{"formula": "cubic intermetallic Cr2Ni", "sg": "Fd-3m, cubic", "case": "cell parameters taken from Cr2Ir", "xc": "r2SCAN meta-GGA", "density of states within about 0.2 eV of the Fermi level [states/eV per atom]": 1.059, "largest spin moment on one atom [μB]": 0.000}
{"formula": "tetragonal HgZn4Te4S", "sg": "I-4, tetragonal", "xc": "DSH", "calculated band gap [eV]": 1.98}